Calculated properties

formula	symmetry	system	theory	remark	result
Al(111)/w-Al0.67Sc0.33N(0001)/Al(111) capacitor in short circuit	-	8 cation planes thick, ordered alloy with zigzag chains of the rarer cation, fcc Al strained to fit the film, abrupt single-domain model, with 1/3 N removed and 1/3 O added for each outermost cation at its top interface, at the top electrode	PBEsol on r²SCAN+rVV10 geometries	the same calculation in r2SCAN+rVV10 missed its lab check; an electrode reconstructed; a band edge may be pinned at the Fermi level; includes any change in the interface's bonding	ΔφBn on switching P from pointing toward the electrode to pointing away from it 0.38 eV
monoclinic gallium(III) oxide	-	Ga-site Cu, 6-fold O-coordinated Ga site, mean distance 2.00 Å, total magnetic moment 3 μB for q = +1 and 2 μB for q = 0	DD-r²SCAN	such values missed their lab check	classical (Franck-Condon) emission energy for radiative electron capture at charge +1 3.27 eV
4H-silicon carbide	-	interstitial N atom, 4H polytype, charge +2, spin 1/2, about Cs symmetry, nucleus: Si with 4 C at 1.84 to 1.90 Å, 2.67 Å from the atom with the most spin	DD-PBE0 on HSE06 geometries	-	∫(ρ↑ − ρ↓) dV over the atom's Voronoi cell 0.055 electrons
gas-phase reaction MoOCl4 + HOSiH2OSiH2OH → Mo(OSiH2OSiH2OH)(OH)Cl4	-	second reactant: a molecular model of a pair of neighbouring silanols; surface modeled: silica	ωB97M-V//ωB97X-D3(BJ)	not checked against measurements	ΔH of reaction at 298 K 17.7 kJ/mol; molar Gibbs energy change on reaction at 100 °C and a pressure of 1 bar 94.3 kJ/mol; molar Gibbs energy change on reaction at 200 °C and a pressure of 1 bar 115.1 kJ/mol; molar Gibbs energy change on reaction at 300 °C and a pressure of 1 bar 135.7 kJ/mol; molar Gibbs energy change on reaction at 400 °C and a pressure of 1 bar 156.2 kJ/mol
the gas-phase reaction cyclo[CH2CH2CH2CH2CH2CH2CH2CH2] → cyclo[CH2CH2CH2CH2CH2CH2CHCH] + H2	-	-	RPBE//PBE0-D3(BJ)	the same calculation in ωB97M-V missed its lab check on main-group barriers	activation enthalpy at 298 K (one step) 435.5 kJ/mol
a-InGaZnO (In:Ga:Zn = 2:1:1)	-	Ga atom (bonded to 5 O; to 4 O without the defect; 3.51 Å from the defect) at an O vacancy (charge 0; the missing O was bonded to 1 Ga and 2 Zn; nearest metals Ga at 1.6 Å, Zn at 1.6 Å, Zn at 2.8 Å, Zn at 3.0 Å and Zn at 3.3 Å)	HSE06 on r²SCAN geometries	such values missed their lab check; a learned potential made the glass; the sign means little, as η is near 1	NQCC C_Q for Ga-71 13.0 MHz
gaseous V(vinyl)Cl3	-	name: trichloro(vinyl)vanadium	binary-encounter-Bethe (BEB) theory on Hartree-Fock orbitals with an ωB97M-V threshold	not checked against measurements; its ionization threshold is unsure; Hartree-Fock's electronic state may differ from DFT's	maximum total EI cross section 16.2 Å²; energy of the electron-impact ionisation cross-section maximum 75 eV
bcc W(110) with one adsorbed O atom per cell	-	114 Å² surface cell	PBEsol + Boltzmann transport	the same calculation in r2SCAN missed its lab check	1 - p (0 for a specular surface) 0.254; dρ/d(1/t) per surface in the thick-film limit, averaged over transport directions 3.41 μΩ cm nm; dρ/d(1/t) per surface in the thick-film limit, J ∥ [001] 3.76 μΩ cm nm; dρ/d(1/t) per surface in the thick-film limit, J ∥ [1-10] 3.07 μΩ cm nm; effective diffuse-scattering area per defect 22.1 Å²; surface-defect resistivity increase times thickness, referred to the clean surface, per 1 nm⁻² of defects 2.97 μΩ cm nm
Re3As7	Im-3m, #229	at the r2SCAN equilibrium geometry	GGA-PBEsol	-	⟨vF⟩ 2.00 ×10⁵ m/s
hydroxyl-terminated α-Al2O3(0001) (15.3 μ-OH/nm²)	-	band of the O-H stretch of hydrogen-bonded OH bonded to two Al (the higher in wavenumber of 2 such; one mode per cell) at the reacting site after the step O-H* + MoCl5 → O-MoCl4* + HCl, A_cell = 1.4 nm²	r²SCAN+rVV10	the product may have lower forms	mean bond distance of the stretching bonds 0.969 Å; longitudinal interatomic force constant (Cartesian IFC) of the bond 45.3 eV/Å²; H···O hydrogen-bond length 1.98 Å
conversion of adsorbed Al(CH3)2 and adsorbed ScI3 into adsorbed Al(CH3)2I and adsorbed ScI2 on Al/Sc-terminated Al3Sc(111)	-	-	harmonic transition-state theory on optB88-vdW//rev-vdW-DF2	the same calculation in rev-vdW-DF2 missed its lab check on barriers; the saddle is only one stage's, and another may be higher; the barrier may be too low, as DFT didn't follow the whole path; DFT didn't follow the whole path	log10 of the forward reaction rate per site in s⁻¹ at unit coverages and 200 °C 2.7; log10 of the forward reaction rate per site in s⁻¹ at unit coverages and 300 °C 4.6; log10 of the forward reaction rate per site in s⁻¹ at unit coverages and 400 °C 6.0; log₁₀(k_−1/s⁻¹), reverse step, per site with θ = 1 for each reacting adsorbate, T = 300 °C 13.1
a-TiO2 slab with 4.1 surface OH per nm²	-	tetrakis(dimethylamido)titanium adsorbed on a full inhibitor layer of butanethiol (bound by BuSH + OH* → C4H9S* + H2O; 2.7 per nm²), less one molecule per cell,, A = 1.46 nm², P = 10 Pa	transition-state theory on r²SCAN+rVV10	not checked against measurements; one patch of a glass that a learned potential made; with estimated vibrations	log10(θ) at adsorption-desorption equilibrium for the intact molecule, 250 °C, reactions ignored -1.6